DFT results

Calculations on Al3GaP2AsSb (Pmm2) with HISS yield a Voigt–Reuss–Hill shear modulus of 48.54 GPa, a VRH Young's modulus of 121.3 GPa, a highest zone-center phonon frequency of the computed cell of 420.6 1/cm, an energy of mixing ΔE_mix (reference states: Ga4P2AsSb and Al4P2AsSb, both in space group Pmm2) of 11.63 meV atom⁻¹, a Poisson's ratio (Hill) of 0.250 and an empirically estimated Vickers hardness of 7.329 GPa.
With HISS, we obtain for Pt6SiGe3 (C2/m) a computed electronic band gap of 0.0 eV.
With DFT (PBEsol), we obtain for NiPtF6 (R-3) (-0.75% biaxial strain in the (10-10) plane) a lowest zone-centre optic mode frequency (negative when imaginary) of 154.2 1/cm.
Calculations on W2Ru3Pt3 (P-6m2) with DFT (PBEsol) yield a compression modulus of 334 GPa.